Simulation summary

| Crystal | Case | Method | ¹⁴N HFC principal value A$_{ii}$ (lowest in magnitude) [MHz] | ¹⁴N A-tensor eigenvalue of intermediate magnitude [MHz] | Principal ¹⁴N hyperfine coupling constant of largest magnitude [MHz] | Core spin-polarisation contribution to the ¹⁴N Fermi contact term [MHz] |
|---|---|---|---|---|---|---|
| AlN | ($\mathrm{O_{N}}$–$\mathrm{Zr_{Al}}$) defect complex, charge -1, spin 1/2, about Cs symmetry, nucleus: N with 3 Al at 1.85 to 1.88 Å and 1 Zr at 2.12 Å, 2.12 Å from the atom with the most spin, mean of 2 alike | hybrid DFT (HSE06) | -1.65 | -1.80 | 2.62 | -0.85 |